DFT results

crystal, case, method, remark, C_Q (e²qQ/h) of ¹⁷O [MHz], EFG tensor asymmetry
InGaZnO₄ (amorphous), "O atom (bonded to 2 In and 1 Zn; 3.45 Å from the defect) at an O vacancy holding one H (charge +1; as H on metal; the missing O was bonded to 1 In, 2 Ga and 1 Zn; nearest metals Ga at 1.8 Å, Zn at 2.1 Å, In at 2.3 Å, Ga at 2.3 Å and Ga at 3.4 Å)", r2SCAN, such values missed their lab check; a learned potential made the glass, 4.79, 0.73